When tetragonal Fe<sub>8</sub>Zn (space group I4/mmm) is calculated with PET-OMat-S (machine-learned potential), the mean atomic volume is 12 A^3/atom.